r2SCAN gives a Zn atom (bonded to 3 O; to 4 O without the defect; 2.47 Å from the defect) at an O vacancy (charge 0; the missing O was bonded to 2 In and 1 Zn; nearest metals In at 2.1 Å, In at 2.2 Å, Zn at 2.5 Å, Zn at 2.8 Å and Zn at 3.6 Å) in reduced-density amorphous InGaZnO₄ (ρ = 4.75 g cm⁻³) (remark: not checked against measurements; a learned potential made the glass; with the core hole its sign may differ) an initial-state Zn 1s binding energy relative to the average for zinc in the defect-free film of 0.81 eV and an initial-state zinc 1s core-electron binding energy minus that of the same atom without the defect of 0.70 eV.